| Crystal | Space group | System | Method | Remark | Result |
|---|---|---|---|---|---|
| O2Si | I-4 | neutral O vacancy (site 2 of 2), 36-atom simulation cell | GGA-PBE | - | mean outward shift of the defect site's first shell of neighbours -0.340 Å; largest shift of a host atom 0.923 Å |
| TiAl3O6 | R3 | - | GGA-PBEsol | - | net magnetic moment 0.10 μB per atom |
| nickel cobalt silicide (NiCo2Si6) | Immm | - | MACE-MPA-0 (machine-learned potential) | - | volume 13.1 Å³ per atom |
| ordered AlSe0.5S0.5 | - | two-dimensional structure | PBE+D3 | doubtful | electron affinity 3.51 eV |